- CaCu5-type Cu5La, crystal structure from r2SCAN: r2SCAN + Boltzmann transport with a constant relaxation time (remark: this method missed its lab check on Hall coefficients for a constant mean free path; a component's sign depends on the scattering that is assumed; so anisotropic that a polycrystal's value can lie far from the mean) ordinary Hall coefficient for B ∥ a and ω_cτ ≪ 1 at 295 K (R_H < 0 for electrons) 0.386 ×10⁻¹⁰ m³/C, R_H (ordinary, B → 0, B ∥ c, T = 295 K, negative if electron-like) -9.83 ×10⁻¹⁰ m³/C, ordinary Hall effect (OHE) coefficient averaged over orientations at 295 K (weak field, negative for electrons) -3.02 ×10⁻¹⁰ m³/C
- hydroxyl-terminated monoclinic-phase HfO2(001) carrying 7.6 bridging OH groups per nm², after 5.7 OH groups per nm² were each replaced by one Br, removal of one surface atom as HfBr4(g), 1.05 nm² slab cell: RPBE//r2SCAN+rVV10 (remark: not checked against measurements; an upper bound) ΔE_removal at the most favorable site found, with any ligands drawn from the surface 0.42 eV
- the gas-phase dissociation InH2(iPr) → InH(iPr) + H: CCSD(T)//ωB97X-D3(BJ) (remark: not checked against measurements) BDE(0 K) 2.97 eV
- copper (Cu) in #225, interstitial N paired with Zn substituting for Cu, cell with 108 lattice sites, defect–defect distance 3.16 Å, 3 bridging host atoms, N 6-fold coordinated to Cu: PBEsol on rescaled r2SCAN geometries (remark: not checked against measurements) E_b (positive if bound) 0.009 eV
- gaseous Sn(OH)(dmamp)⁻, doublet, rearranged, anion of: (1-dimethylamino-2-methyl-2-propoxo)(hydroxo)tin: ωB97X-D3(BJ) d_min(Sn–O) 2.081 Å, d(Sn–N) 5.141 Å
- pristine W(110), reaction WOCl4 → WOCl3* + Cl* at a full inhibitor layer of butanethiol (bound by BuSH → C4H9* + S* + ½ H2; 2.7 per nm²), less one molecule per cell,, in-plane cell area 1.48 nm²: r2SCAN+rVV10 (remark: an unconfirmed saddle) atoms-in-molecules (AIM) charge of the reacting Cl atom at the transition state -0.60 e
- model native oxide of Cu: Cu2O(100), bridging OH coverage 5.6 per nm², reaction Ru(tmm)(CO)3 → Ru(tmm)(CO)2* + CO (Ru(tmm)(CO)3 = tricarbonyl(trimethylenemethane)ruthenium) at a full inhibitor layer of acetic acid (bound by AcOH + OH* → C2H3O2* + H2O; 5.6 per nm²), less one molecule per cell,, supercell area 1.43 nm², p_gas = 10 Pa: transition-state theory on HSE06-D3(BJ)//r2SCAN+rVV10 (remark: not checked against measurements; with estimated vibrations) log10(net TOF / s⁻¹) at 150 °C, without competing reactions -27.8, log10(net TOF / s⁻¹) at 250 °C, without competing reactions -22.7, log10(net TOF / s⁻¹) at 350 °C, without competing reactions -19.3
- AlBrCl3 adsorbed on Al-terminated Al3Ta(110): RPBE//rev-vdW-DF2 (remark: the same calculation in rev-vdW-DF2 missed its lab check) formation energy relative to Al(s), HBr(g), HCl(g) and H2(g) -5.36 eV
- gas-phase ion-pair formation e⁻ + IrCp(CO)(N2) → IrCp(CO)⁻ + N2⁺ + e⁻: PBE0-D3(BJ)//ωB97X-D3(BJ) (remark: not checked against measurements) reaction threshold energy from thermochemistry at 0 K 15.67 eV
- aqueous reaction in which H2O2 oxidizes the germanium cluster model Ge(GeH3)F2-H at its Ge–H bond, 1 M etchant, +3 explicit H2O, multi-step oxidation: r2SCAN-D4/SMD//B3LYP-D4 (remark: this method missed its lab check) reactant-complex free energy at 25 °C, referenced to the free reactants 20.6 kJ/mol, ΔG(separated reactants → intermediate adduct) at 25 °C 32.3 kJ/mol, TS2 free energy at 25 °C referenced to infinitely separated reactants (H-O bond making, Ge-H and O-O bond breaking) 87.5 kJ/mol, ΔG of the product complex vs. separated reactants (25 °C) -369.4 kJ/mol
- wurtzite gallium nitride, substitutional Bi on the Ga site (Bi_Ga): r2SCAN with HSE06 band edges (remark: such peaks were too low in GaN) E_em (radiative h⁺ capture, initial charge 0) 1.45 eV
- pristine Mo(110), bis(ethylcyclopentadienyl)ruthenium adsorbed on a full inhibitor layer of trimethoxy(propyl)silane (bound by Si(nPr)(OMe)3 → SiC5H13O2* + CH2O* + ½ H2; 2.0 per nm²), supercell area 1.54 nm², p_gas = 10 Pa: transition-state theory on rev-vdW-DF2//r2SCAN+rVV10 (remark: not checked against measurements; with estimated vibrations) log10(equilibrium coverage) of the molecularly adsorbed species at 250 °C, as a fraction of sites and with reactions neglected -8.6
- a-InZnO (In:Zn = 1:1), O atom (neighbours Zn at 2.11 Å (which has 4 O), In at 2.12 Å (5 O), In at 2.15 Å (5 O), In at 2.22 Å (6 O); 3.47 Å from the defect) at an O vacancy (charge +1; the missing O was bonded to 3 In and 1 Zn; nearest metals Zn at 1.8 Å, In at 2.1 Å, In at 2.1 Å, In at 2.9 Å and In at 3.1 Å): r²SCAN (remark: not checked against measurements; a learned potential made the glass; it may ionize in a larger cell; this form is never the stable one in HSE06) contact hyperfine parameter for O-17 -43.6 MHz, ¹⁷O hyperfine principal value (smallest in magnitude) -34.5 MHz, intermediate-magnitude principal value of the ¹⁷O hyperfine tensor -34.6 MHz, ¹⁷O hyperfine tensor eigenvalue of greatest magnitude -61.7 MHz
- one Hf atom on free-standing monolayer 1T-PtSe2 with one Se vacancy in the upper face: r2SCAN+rVV10 (remark: this method missed its lab check; may not be converged) E_TS (through-sheet penetration, free atom = 0) -4.26 eV, energy at the through-sheet saddle point with respect to bulk hafnium 2.42 eV
- elementary step HCHO* + * → HCO* + H* on Ru(0001): rev-vdW-DF2 (remark: this method missed its lab check) reaction barrier measured from the adsorbed reactant 0.13 eV, apparent activation barrier, referenced to the gas-phase reactant -1.27 eV
- underdense amorphous InGaZnO4 of density 4.75 g/cm³, O atom (neighbours Zn at 1.91 Å (which has 3 O), In at 2.07 Å (5 O), In at 2.15 Å (3 O); 2.88 Å from the defect) at an O vacancy holding one H (charge 0; as H on metal; the missing O was bonded to 2 In, 1 Ga and 1 Zn; nearest metals Zn at 2.0 Å, Ga at 2.2 Å, In at 2.6 Å, In at 2.9 Å and Ga at 3.2 Å): LAK on r2SCAN geometries (remark: not checked against measurements; a learned potential made the glass; this form is never the stable one in HSE06) contact hyperfine parameter for O-17 -134 MHz, ¹⁷O hyperfine principal value (smallest in magnitude) -125 MHz, intermediate-magnitude principal value of the ¹⁷O hyperfine tensor -126 MHz, ¹⁷O hyperfine tensor eigenvalue of greatest magnitude -151 MHz